compound; space group; system; functional; remark; result; experimental value
MgCrP2O7; C2; neutral O vacancy (site 3 of 4), 33-atom cell; r²SCAN; -; "net spin moment of the cell 12 μB; largest spin moment on one atom 3.361 μB"; -
ordered ZnS0.5Se0.5; Cm; neutral S-site vacancy (VS) (site 2 of 3), 36-atom supercell, referenced to the pure elements; r²SCAN; -; defect formation energy 4.10 eV; -
AgAlS2 (silver aluminum sulfide); Pna21; (010) surface, 11.8 Å thin film; mBEEF; -; ionization energy 6.47 eV; -
Nb2Cr3Al; R-3m; Al-site Cd (CdAl), substituted fraction x = 1/4; HSE; -; density of states within about 0.4 eV of the Fermi level 0.466 states/eV per atom; -
SrAuAs; P63/mmc; (11-20) surface, 8.9 Å thin film; r²SCAN; -; ionization energy 3.83 eV; -
KNaLaTaO5; P4/nmm; Ta-site Ti (TiTa), substituted fraction x = 1/4; LDA+U; -; "net spin moment of the cell 1.001 μB; largest spin moment on one atom 0.179 μB"; -
Y2AgSn; P4/mmm; neutral Y-site vacancy (VY), 32-atom supercell, referenced to the pure elements; MACE-MPA-0 (machine-learned potential); -; defect formation energy 1.66 eV; -
ScAl2Si2; P-3m1; (10-11) surface, 9.3 Å thin film; SCAN+rVV10; -; work function 3.72 eV; -
YMn3Al3GaO12; R-3; -; SevenNet-0 (machine-learned potential); not the ground state; bulk modulus 182 GPa; -
V3Cr3Ge2; R32; -; r²SCAN; -; "density of states within about 0.2 eV of the Fermi level 0.467 states/eV per atom; shear modulus (Hill average) 131.4 GPa; Young's modulus (Hill average) 330.2 GPa; elastic constant C11 396.5 GPa; elastic constant C12 136.3 GPa; elastic constant C13 146.5 GPa"; -
W4Mo; I4/m; neutral W vacancy, 25-atom cell; DFT-LDA; -; density of states within about 0.4 eV of the Fermi level 0.542 states/eV per atom; -
LaRhGe2; Cmcm; (001) surface, 6.5 Å thin film; HISS; doubtful: it includes the strain energy of another functional's geometry; surface energy 1.22 J/m2; -
Fe3Pt2Ni; C2/m; -; PET-OMat-S (machine-learned potential); -; volume 13.2 Å³/atom; -
Zr3PtNi2Zn3; P31m; neutral antisite Ni on the Zr sublattice (NiZr), 27-atom simulation cell; r²SCAN; -; "mean outward shift of the defect site's first shell of neighbours -0.080 Å; largest shift of a host atom 0.382 Å"; -
TaMo3Se6Te2; P1; neutral Mo interstitial, 24-atom cell, from the pure elements; HSE; doubtful: it includes the strain energy of another functional's geometry; defect formation energy 1.26 eV; -
SrAu2SnSe4; I222; -; HSE; -; calculated band gap 1.06 eV; -
SrPd2Zn; C2/m; neutral antisite Zn on the Pd sublattice (ZnPd), 36-atom supercell, referenced to the pure elements; PET-OMAD-S (machine-learned potential); -; defect formation energy 0.78 eV; -
LaAu2Ag2; I4/mmm; (100) surface, 10.0 Å thin film; SevenNet-0 (machine-learned potential); -; surface energy 0.86 J/m2; -
BaNiGa3; I4mm; -; r²SCAN; -; density of states within about 0.2 eV of the Fermi level 0.542 states/eV per atom; -
CuSbSe; Pmn21; (100) surface, 3.8 Å film; GGA-PBEsol; -; surface energy 0.46 J/m2; -
Cu2GeSe3 (copper germanium selenide); P31m; Ge-site Si (SiGe), substituted fraction x = 1/6; PET-MAD-S 1.6 (machine-learned potential); -; substitution energy -0.28 eV; -
Ta4CuTe4Se4; I-4m2; neutral B interstitial (B_i), 26-atom simulation cell; r²SCAN; -; largest shift of a host atom 2.217 Å; -
KTlCl2; R3m; K-site Ba (BaK), substituted fraction x = 1/7; GGA-PBEsol; -; "lattice constant a 4.372 Å; lattice constant c 23.04 Å; mean distance from the doped site to its 6 nearest neighbours 3.044 Å; change in volume per atom 2.461 %"; -
bridgmanite (MgSiO3); Pnma; In substituting for Mg, 1 in 8; HISS; -; "calculated widest gap near the Fermi level 5.725 eV; calculated gap between filled and empty levels 1.624 eV; net spin moment of the cell 1 μB; largest spin moment on one atom 0.299 μB"; undoped MgSiO3 (enstatite, Pbca): band gap 8.8 eV (300 K, normal-incidence specular reflectance)
Ni7PtCu; Fmm2; -; SOGGA; doubtful: it includes the strain energy of another functional's geometry; energy of mixing from Ni8Cu and Pt8Cu in the I4/mmm structure -17.43 meV/atom; -
ordered In0.5Al0.5Te; R3m; (11-20) surface, 10.1 Å thin film; HSE; doubtful: this k-mesh is coarse for a metal; ionization energy 4.97 eV; -
L12 CrNi3; -; neutral O interstitial (O_i), 32-atom simulation cell; HSE; -; "density of states within about 0.4 eV of the Fermi level 0.403 states/eV per atom; spin polarisation near the Fermi level 80.05 %; net spin moment of the cell 24.21 μB; largest spin moment on one atom 3.303 μB"; -
YSiGeTaO8; I-4m2; -; DFT-LDA; doubtful: it includes the strain energy of another functional's geometry; energy of formation -3.00 eV/atom; -
W3Mo; P4/mmm; neutral O interstitial, 32-atom cell; r2SCAN+D3(BJ)-ATM; -; density of states within about 0.4 eV of the Fermi level 0.476 states/eV per atom; -
Rb2VAs2; Ibam; vanadium-site Bi (Bi_V), substituted fraction x = 1/6; HISS; -; "calculated gap between filled and empty levels 0.737 eV; net spin moment of the cell 4 μB; largest spin moment on one atom 1.765 μB"; -
MgBe2P2; P-3m1; (11-20) surface, 9.1 Å thin film; BLYP; -; ionization energy 4.58 eV; -
KNa2YI6; R3; neutral H interstitial, 30-atom cell; r²SCAN; -; "net spin moment of the cell 1 μB; largest spin moment on one atom 0.221 μB"; -